Q: What does r²SCAN give for In2Ga9Al (P4/mmm)?
A: The volume-normalized absorption cross section of a small nanosphere in water (400–700 nm) is 3.2 μm²/μm³ and the volume-normalized absorption cross section of a small nanosphere in water (700–1350 nm) is 0.86 μm²/μm³.

Task: estimate the r²SCAN result for Cd4AuPdLi2 (P4/mmm).
Answer: volume-normalized absorption cross section of a small nanosphere in water (400–700 nm) 29 μm²/μm³ and volume-normalized absorption cross section of a small nanosphere in water (700–1350 nm) 1.6 μm²/μm³

Task: estimate the r²SCAN result for Ba2SrRuO6 (Fm-3m).
Answer: volume-normalized absorption cross section of a small nanosphere in water (400–700 nm) 13 μm²/μm³ and volume-normalized absorption cross section of a small nanosphere in water (700–1350 nm) 1.5 μm²/μm³

Task: estimate the r²SCAN result for Mo5Nb (C2/m).
Answer: volume-normalized absorption cross section of a small nanosphere in water (400–700 nm) 9.6 μm²/μm³ and volume-normalized absorption cross section of a small nanosphere in water (700–1350 nm) 3.9 μm²/μm³

Task: estimate the r²SCAN result for Pd2Ca4N (I4/mmm).
Answer: volume-normalized absorption cross section of a small nanosphere in water (400–700 nm) 20 μm²/μm³ and volume-normalized absorption cross section of a small nanosphere in water (700–1350 nm) 4.6 μm²/μm³

Task: estimate the r²SCAN result for YSiB (P-6m2).
Answer: volume-normalized absorption cross section of a small nanosphere in water (400–700 nm) 16 μm²/μm³ and volume-normalized absorption cross section of a small nanosphere in water (700–1350 nm) 4.8 μm²/μm³

Q: What does r²SCAN give for AgYLa (I4mm)?
A: The volume-normalized absorption cross section of a small nanosphere in water (400–700 nm) is 21 μm²/μm³ and the volume-normalized absorption cross section of a small nanosphere in water (700–1350 nm) is 5.5 μm²/μm³.

Q: What does r²SCAN give for ZnAuRhNb (P4mm)?
A: The volume-normalized absorption cross section of a small nanosphere in water (400–700 nm) is 15 μm²/μm³ and the volume-normalized absorption cross section of a small nanosphere in water (700–1350 nm) is 3.8 μm²/μm³.

Task: estimate the r²SCAN result for Ni2TiSi (P63/mmc).
Answer: volume-normalized absorption cross section of a small nanosphere in water (400–700 nm) 8.7 μm²/μm³ and volume-normalized absorption cross section of a small nanosphere in water (700–1350 nm) 4.4 μm²/μm³

Task: estimate the r²SCAN result for Lu3BC3 (Cmcm).
Answer: volume-normalized absorption cross section of a small nanosphere in water (400–700 nm) 13 μm²/μm³ and volume-normalized absorption cross section of a small nanosphere in water (700–1350 nm) 5.2 μm²/μm³

Task: estimate the r2SCAN+rVV10 result for La6SnSe3S2 (C2/m).
Answer: volume-normalized absorption cross section of a small nanosphere in water (400–700 nm) 24 μm²/μm³ and volume-normalized absorption cross section of a small nanosphere in water (700–1350 nm) 17 μm²/μm³

Task: estimate the r²SCAN result for CaMn2Si2 (I4/mmm).
Answer: volume-normalized absorption cross section of a small nanosphere in water (400–700 nm) 14 μm²/μm³ and volume-normalized absorption cross section of a small nanosphere in water (700–1350 nm) 3.2 μm²/μm³